Simulation summary

r²SCAN gives trigonal Hf<sub>10</sub>Ga<sub>7</sub> (space group P-31m) a magnetization M of 0.00 μB/atom.

HSE06 with spin-orbit coupling predicts that tetragonal NaBiS<sub>2</sub> (space group I4<sub>1</sub>/amd) has an offset of the lowest direct bandgap above the fundamental bandgap (HSE06 hybrid functional with spin–orbit interaction) of 0.00 eV and a spin–orbit lowering of the HSE06 gap E<sub>g</sub> of 0.96 eV.

r2SCAN+U gives triclinic TaV<sub>2</sub>O<sub>6</sub> (space group P1) a site magnetic moment (max.) of 1.46 μ_B, a spontaneous magnetization of 0.00 T and an energy advantage of parallel spin alignment over the best alternative arrangement of -2 meV per magnetic atom.

r²SCAN gives tetragonal GeSi<sub>3</sub> (space group P-4m2) a cell volume per atom of 20.7 Å³/atom.